Calculated properties

Calculations on neutral Cu in an interstitial position (Cu$_{i}$) in beta-silver(I) telluride (24-atom host supercell, Te-rich regime) with r2SCAN+SOC (remark: doubtful: it includes the strain energy of another functional's geometry) yield a defect formation energy of 1.03 eV.
With PBE, we obtain for Al$_4$Ni(0 0 1) (I4/m) (7.7 Å thick layer) an E$_{surf}$ of 0.85 J/m2.
Calculations on SnSi$_4$C$_5$ (Cm) with PBE yield a crystal density of 4.203 g/cc, a mean nearest-neighbour distance of 1.915 Å, an a of 10.59 Å, a b lattice parameter of 3.186 Å, a cell length c of 7.831 Å and a conventional unit-cell parameter β of 119.4 deg.
Calculations on Ga$_2$InPAs$_2$(1 0 0) (Imm2) (4.1 Å thick layer) with r2SCAN yield a mean nearest-neighbour distance of 2.374 Å, a distance between the top and bottom atomic planes of the slab of 2.622 Å and a separation of the closest pair of atoms of 2.326 Å.
With r2SCAN, we obtain for TaVO$_4$ (Cmmm) a mean density of states in a window of roughly ±0.2 eV centred on E$_F$ of 0.378 states/eV per atom, a DOS spin polarization near E$_F$ of 99.88 % and a highest spin moment of any atom of 1.790 Bohr magnetons.
Calculations on GaAlNi$_{12}$Si$_2$ (I4/mmm) with PW91 (remark: doubtful) yield a mean density of states in a window of roughly ±0.4 eV centred on E$_F$ of 0.708 states/eV per atom.
With PBE, we obtain for SnSiC2 (P-4m2) a frequency of the highest optical mode at Γ in the computed cell of 700.7 cm⁻¹ and an energy relative to the composition-weighted average of SiC and SnC in their F$\bar{4}$3m forms of 105.3 meV per atom.
Calculations on neutral Cu in an interstitial position (Cu$_{i}$) in GaIn$_3$As$_2$Sb$_2$ (Pm) (32 atoms per supercell) with LDA yield a mean density of states in a window of roughly ±0.4 eV centred on E$_F$ of 0.383 states/eV per atom.
Calculations on a neutral Ge-site vacancy (V$_{Ge}$) (next to 1 Ge and 3 Sn) in Sn$_3$Ge$_3$Si$_4$ (Cm) (30-atom host supercell, chemical potentials taken from the elemental phases) with r2SCAN (remark: doubtful: it includes the strain energy of another functional's geometry) yield a defect formation energy of 1.92 eV.
With optB86b-vdW, we obtain for SnGa$_2$Ag$_9$ (P$\bar{3}$m1) a theoretical bandgap of 0.00 eV.
Calculations on MoTi(0 1 0) (Cmmm) (16.4 Å thick layer) with r2SCAN yield a mean density of states in a window of roughly ±0.2 eV centred on E$_F$ of 1.080 states/eV per atom.
Calculations on a neutral Ge vacancy (site 3 of 4) in Sn3Ge5 (Amm2) (32-atom cell) with r2SCAN+rVV10 yield a mean density of states in a window of roughly ±0.4 eV centred on E$_F$ of 0.249 states/eV per atom.
Calculations on TiHf$_2$C$_3$(0 0 1) (Immm) (4.8 Å thick layer) with SevenNet-0 (machine-learned potential) yield an E$_{surf}$ of 3.50 J/m2.
Calculations on Ti$_5$HfN$_6$ (C2/m) with PBEsol yield an a of 15.64 Å, a b lattice parameter of 3.015 Å and a cell length c of 5.223 Å.
Calculations on the (11-20) surface of Fe2SeTe (P-6m2) (7.8 Å film) with PBEsol yield a magnetic moment per atom of 0.75 μB/atom.
With LDA, we obtain for a neutral W vacancy in WMoS4 (R3m) (24-atom cell) a total spin moment per cell of 0.000 Bohr magnetons and a highest spin moment of any atom of 0.000 Bohr magnetons.
With PBEsol+D3(BJ), we obtain for GaMgN (P4/nmm) a mean density of states in a window of roughly ±0.2 eV centred on E$_F$ of 0.085 states/eV per atom.
Calculations on P incorporated on the Te sublattice (P$_{Te}$) in 1T-rhodium ditelluride (P$\bar{3}$m1) (1 of 18 replaced) with PET-MAD-S 1.6 (machine-learned potential) (remark: doubtful: it includes the strain energy of another functional's geometry) yield a substitution energy E$_{sub}$ of 0.60 eV.
Calculations on lithium aluminum disulfide(11$\bar{2}$0) (R3m) (7.5 Å thick layer) with PBEsol yield a mean nearest-neighbour distance of 2.223 Å, a distance between the top and bottom atomic planes of the slab of 6.572 Å and a separation of the closest pair of atoms of 2.109 Å.
With PBE+D3(BJ), we obtain for Ca2Cd2SbAsI2 (Fmm2) (remark: doubtful) an orientationally averaged effective hole mass (harmonic average) of 1.865 m_e.
With PBE, we obtain for Zn$_2$RbCsBr$_6$ (P$\bar{6}$m2) a conduction-band effective mass of 0.33 m_e.
With PBE, we obtain for the (111) surface of AuGa2 (Fm-3m) (7.0 Å film) (remark: doubtful: it includes the strain energy of another functional's geometry) an E$_{surf}$ of 0.68 J/m2.
Experiment gives Mg0.5Zn0.5O (alloy) a band gap of 4.5 eV (film, metastable solid solution). Calculations on the (010) surface of MgZnO2 (Pmc21) (11.2 Å film) with HSE06@PBE yield a theoretical bandgap of 3.50 eV.
Calculations on ZnAgScPr (P4mm) with SevenNet-0 (machine-learned potential) yield a G$_H$ of 16.24 GPa, a Young's modulus (Voigt–Reuss–Hill average) of 44.57 GPa, an elastic tensor component C$_{11}$ of 72.62 GPa, an elastic tensor component C$_{12}$ of 49.95 GPa, an elastic tensor component C$_{13}$ of 49.43 GPa and an elastic tensor component C$_{33}$ of 79.74 GPa.
Calculations on a neutral Ni vacancy in CoNiCu4 (R-3m) (24-atom cell) with PBE yield a mean outward displacement of first-shell atoms from the defect site of -0.123 Å and a maximum change in position of a host atom of 0.147 Å.
Calculations on Cu$_4$Co(1 0 0) (C2/m) (11.0 Å thick layer) with EAM (force field) yield an E$_{surf}$ of 1.80 J/m2.
With WC, we obtain for S incorporated on the N sublattice (S$_{N}$) (next to 3 Si) in Sn$_3$Si$_3$N$_8$ (P$\bar{6}$) (1 of 16 replaced) (remark: doubtful) a total spin moment per cell of 0.133 Bohr magnetons and a highest spin moment of any atom of 0.008 Bohr magnetons.
Calculations on Ga incorporated on the Si sublattice (Ga$_{Si}$) in β-silicon nitride (1 of 12 replaced) with PBEsol (remark: doubtful: it includes the strain energy of another functional's geometry) yield a substitution energy E$_{sub}$ of 3.56 eV.
With PBEsol, we obtain for a sheet of BiSb3Se2S2Te2 an ionisation energy of 5.80 eV.
Calculations on an atomically thin sheet of Hf$_3$SeS$_5$ with revPBE (remark: doubtful: it includes the strain energy of another functional's geometry) yield an E$_{mix}$ (reference: HfSe$_2$ and HfS$_2$ sheets of the same type) of -0.060 meV per atom.
When NiTiO3 (R-3) is measured, a = 5.039, c = 13.811 Å (ilmenite type). Calculations on ilmenite nickel(II) titanate with PBEsol (remark: not the ground state) yield an a of 5.003 Å and a cell length c of 13.55 Å.
With MACE-MPA-0 (machine-learned potential), we obtain for Hg$_2$MgS$_2$Se(11$\bar{2}$0) (P3m1) (6.4 Å thick layer) an E$_{surf}$ of 0.27 J/m2.